DFT results

Crystal; Symmetry; System; Functional; Minimum Bi–As interatomic distance in charge state +2 [Å]; Distance of the Bi atom from the lattice site, charge +2 [Å]; Minimum Bi–As interatomic distance in charge state +1 [Å]; Distance of the Bi atom from the lattice site, charge +1 [Å]; Minimum Bi–As interatomic distance in charge state 0 [Å]; Distance of the Bi atom from the lattice site, charge 0 [Å]
Ga7AlAs8; F-43m; Bi on Al's site, an ordered alloy; HSE06 hybrid DFT; 2.66; 0.05; 2.71; 0.01; 2.74; 0.23